First-principles data

Q: What does r2SCAN give for Zr-for-Ni substitution at the Σ9 (221)[1-10] STGB of CsCl-type NiAl (Ni substitutional site, 2.7 Å off the boundary plane, 1 solute/0.74 nm²) (remark: not checked against measurements; a lower, rearranged form isn't counted)?
A: The solute segregation energy, referenced to a substitutional site in bulk NiAl (negative values favour segregation) is -0.59 eV.